DFT results

1. vanadium diselenide (VSe<sub>2</sub>) in #166: PBE+D3(BJ) DOS within ~0.2 eV of E<sub>F</sub> 0.641 states/eV per atom, Fermi-surface average of v<sub>F</sub> 3.346 10⁵ m/s, spin polarisation near the Fermi level -2.74 %, maximum local spin moment 0.456 μ_B, direction-averaged ω<sub>p</sub> 3.332 eV, intraband plasma energy for polarisation parallel to the basal plane 3.975 eV
2. Sr<sub>2</sub>OBr<sub>2</sub> in #65: r²SCAN (remark: doubtful) hole eff. mass (directional harmonic avg.) 1.528 mₑ